Simulation summary

formula; space group; theory; result
Rb2Pt3S4; Fmmm; r2SCAN+rVV10; "square root of the a-axis mean-square displacement of S at 298 K 0.134 Å; S rms displacement from equilibrium along b, ⟨u_b²⟩^(1/2), at 298 K 0.122 Å; rms displacement of S along c at 298 K 0.124 Å"
orthorhombic AlBiS5Sr2; Cmc2_1, orthorhombic; DFT-r2SCAN; "square root of the a-axis mean-square displacement of Sr at 298 K 0.090 Å; Sr rms displacement from equilibrium along b, ⟨u_b²⟩^(1/2), at 298 K 0.125 Å; rms displacement of Sr along c at 298 K 0.113 Å; square root of the a-axis mean-square displacement of Bi at 298 K 0.089 Å; Bi rms displacement from equilibrium along b, ⟨u_b²⟩^(1/2), at 298 K 0.099 Å; rms displacement of Bi along c at 298 K 0.109 Å"
tetragonal FeSe2V; P-4m2, tetragonal; r2SCAN+rVV10; "rms displacement of Fe along c at 298 K 0.119 Å; u_rms of Fe perpendicular to c at 298 K 0.087 Å; rms displacement of V along c at 298 K 0.112 Å; u_rms of V perpendicular to c at 298 K 0.087 Å; rms displacement of Se along c at 298 K 0.109 Å; u_rms of Se perpendicular to c at 298 K 0.100 Å"
monoclinic BeSe2Zn; Cm, monoclinic; DFT-r2SCAN; "square root of the a-axis mean-square displacement of Zn at 298 K 0.103 Å; Zn rms displacement from equilibrium along b, ⟨u_b²⟩^(1/2), at 298 K 0.103 Å; rms displacement of Zn along c at 298 K 0.100 Å; square root of the a-axis mean-square displacement of Be at 298 K 0.097 Å; Be rms displacement from equilibrium along b, ⟨u_b²⟩^(1/2), at 298 K 0.101 Å; rms displacement of Be along c at 298 K 0.099 Å"
rhombohedral Pd3Se2; R32, rhombohedral; DFT-r2SCAN; "rms displacement of Pd along c at 298 K 0.085 Å; u_rms of Pd perpendicular to c at 298 K 0.090 Å; rms displacement of Se along c at 298 K 0.082 Å; u_rms of Se perpendicular to c at 298 K 0.083 Å"
monoclinic BaNiNpO6; C2, monoclinic; r2SCAN+U; "square root of the a-axis mean-square displacement of Np at 298 K 0.074 Å; Np rms displacement from equilibrium along b, ⟨u_b²⟩^(1/2), at 298 K 0.073 Å; rms displacement of Np along c at 298 K 0.084 Å; square root of the a-axis mean-square displacement of O at 298 K 0.108 Å; O rms displacement from equilibrium along b, ⟨u_b²⟩^(1/2), at 298 K 0.108 Å; rms displacement of O along c at 298 K 0.116 Å"
Hg2CdTe2S; Cmc21; r2SCAN+rVV10; "square root of the a-axis mean-square displacement of Te at 298 K 0.147 Å; Te rms displacement from equilibrium along b, ⟨u_b²⟩^(1/2), at 298 K 0.153 Å; rms displacement of Te along c at 298 K 0.152 Å; square root of the a-axis mean-square displacement of S at 298 K 0.142 Å; S rms displacement from equilibrium along b, ⟨u_b²⟩^(1/2), at 298 K 0.132 Å; rms displacement of S along c at 298 K 0.127 Å"
orthorhombic Ba2LaMnSe5; Cmc2_1, orthorhombic; r2SCAN+rVV10; "square root of the a-axis mean-square displacement of Mn at 298 K 0.106 Å; Mn rms displacement from equilibrium along b, ⟨u_b²⟩^(1/2), at 298 K 0.138 Å; rms displacement of Mn along c at 298 K 0.134 Å; square root of the a-axis mean-square displacement of Se at 298 K 0.107 Å; Se rms displacement from equilibrium along b, ⟨u_b²⟩^(1/2), at 298 K 0.135 Å; rms displacement of Se along c at 298 K 0.125 Å"
monoclinic AsIn3P2; Cc, monoclinic; r2SCAN+rVV10; "square root of the a-axis mean-square displacement of In at 298 K 0.104 Å; In rms displacement from equilibrium along b, ⟨u_b²⟩^(1/2), at 298 K 0.104 Å; rms displacement of In along c at 298 K 0.104 Å; square root of the a-axis mean-square displacement of As at 298 K 0.098 Å; As rms displacement from equilibrium along b, ⟨u_b²⟩^(1/2), at 298 K 0.097 Å; rms displacement of As along c at 298 K 0.099 Å"
Ag2Ga2TeSe3; C2; r2SCAN+rVV10; "square root of the a-axis mean-square displacement of Ag at 298 K 0.183 Å; Ag rms displacement from equilibrium along b, ⟨u_b²⟩^(1/2), at 298 K 0.195 Å; rms displacement of Ag along c at 298 K 0.176 Å; square root of the a-axis mean-square displacement of Ga at 298 K 0.116 Å; Ga rms displacement from equilibrium along b, ⟨u_b²⟩^(1/2), at 298 K 0.120 Å; rms displacement of Ga along c at 298 K 0.120 Å"
orthorhombic BiClMnS2; Pnma, orthorhombic; DFT-r2SCAN; "square root of the a-axis mean-square displacement of Bi at 298 K 0.110 Å; Bi rms displacement from equilibrium along b, ⟨u_b²⟩^(1/2), at 298 K 0.101 Å; rms displacement of Bi along c at 298 K 0.118 Å; square root of the a-axis mean-square displacement of Mn at 298 K 0.109 Å; Mn rms displacement from equilibrium along b, ⟨u_b²⟩^(1/2), at 298 K 0.119 Å; rms displacement of Mn along c at 298 K 0.119 Å"
tetragonal strontium thiogallate; I422, tetragonal; DFT-r2SCAN; "rms displacement of Sr along c at 298 K 0.136 Å; u_rms of Sr perpendicular to c at 298 K 0.107 Å; rms displacement of Ga along c at 298 K 0.080 Å; u_rms of Ga perpendicular to c at 298 K 0.108 Å; rms displacement of S along c at 298 K 0.096 Å; u_rms of S perpendicular to c at 298 K 0.107 Å"
rhombohedral As4HgIn4Se; R3m, rhombohedral; r2SCAN+rVV10; "rms displacement of Hg along c at 298 K 0.150 Å; u_rms of Hg perpendicular to c at 298 K 0.203 Å; rms displacement of In along c at 298 K 0.123 Å; u_rms of In perpendicular to c at 298 K 0.120 Å; rms displacement of As along c at 298 K 0.117 Å; u_rms of As perpendicular to c at 298 K 0.113 Å"
triclinic Mg2O6ScW; P1, triclinic; r2SCAN+U; "square root of the a-axis mean-square displacement of W at 298 K 0.054 Å; W rms displacement from equilibrium along b, ⟨u_b²⟩^(1/2), at 298 K 0.054 Å; rms displacement of W along c at 298 K 0.054 Å; square root of the a-axis mean-square displacement of O at 298 K 0.071 Å; O rms displacement from equilibrium along b, ⟨u_b²⟩^(1/2), at 298 K 0.072 Å; rms displacement of O along c at 298 K 0.074 Å"
K2HgSnSe4; I-42m; r2SCAN+rVV10; "rms displacement of Se along c at 298 K 0.124 Å; u_rms of Se perpendicular to c at 298 K 0.122 Å"
tetragonal Ag2BGaSe4; I-4, tetragonal; DFT-r2SCAN; "rms displacement of Ag along c at 298 K 0.172 Å; u_rms of Ag perpendicular to c at 298 K 0.172 Å; rms displacement of Ga along c at 298 K 0.106 Å; u_rms of Ga perpendicular to c at 298 K 0.108 Å; rms displacement of B along c at 298 K 0.103 Å; u_rms of B perpendicular to c at 298 K 0.101 Å"
tetragonal MnTe5Zn4; I-4, tetragonal; r2SCAN+rVV10; "rms displacement of Zn along c at 298 K 0.126 Å; u_rms of Zn perpendicular to c at 298 K 0.126 Å; rms displacement of Mn along c at 298 K 0.125 Å; u_rms of Mn perpendicular to c at 298 K 0.126 Å; rms displacement of Te along c at 298 K 0.109 Å; u_rms of Te perpendicular to c at 298 K 0.109 Å"